We ran DFT (r2SCAN) on Ga$_6$La in Pm$\bar{3}$m, cubic and found that its calculated energy band gap is 0.00 eV.